Computed values

Q: What does N12 give for Li_Ag in orthorhombic CaAg2In5 (space group Immm) (1 in 6) (remark: doubtful: it includes the strain energy of another functional's geometry)?
A: The ΔE_sub is -0.2 eV.